DFT results

Formula & Symmetry & Case & Theory & Result \\
\hline
Pr5Th3S6 & R-3m & no spin & r²SCAN+rVV10 & bulk elastic modulus 88 GPa \\
Li$_{4}$Ti$_{3}$O$_{8}$ & C2, No. 5 & - & DFT-HSE06 & calculated smallest valence-to-conduction band separation at the same k-point 4.56 eV \\
ZnPdF$_{6}$ & R$\bar{3}$, No. 148 & - & DFT-HSE06 & calculated smallest valence-to-conduction band separation at the same k-point 3.87 eV \\
Y$_{2}$In$_{3}$N$_{5}$ & P2$_{1}$, No. 4 & - & DFT-r2SCAN & ΔE$_{f}$ -0.7 eV atom⁻¹ \\
TlLaSe$_{2}$ & I4$_{1}$/amd, No. 141 & - & HSEsol & total magnetic moment per atom 0.0 μB per atom \\
Li8MgGe & P4/m & - & DFT-PBE & ΔE$_{f}$ -0.1 eV atom⁻¹ \\
TiTaGaC & R3m & - & DFT-r2SCAN & ΔE$_{f}$ -0.8 eV atom⁻¹ \\
Gd3CuAl5 & P-62m & - & DFT-r2SCAN & calculated energy band gap 0.0 eV \\
LiFeI$_{4}$ & P$\bar{4}$2c, No. 112 & - & r²SCAN+rVV10 & average volume per atom 38 A^3/atom \\
EuB2O3F2 & P321 & - & DFT-PBEsol & Hubbard-I f-to-conduction-band excitation energy 4.1 eV \\
cesium nickel tribromide (CsNiBr$_{3}$) & Pm$\bar{3}$m, No. 221 & - & r²SCAN+rVV10 & shear modulus G 24.6 GPa; E-modulus 61 GPa \\
Cs2PbBr2Cl4 & I4/mmm & - & r²SCAN+rVV10 & total magnetic moment per atom 0.0 μB per atom \\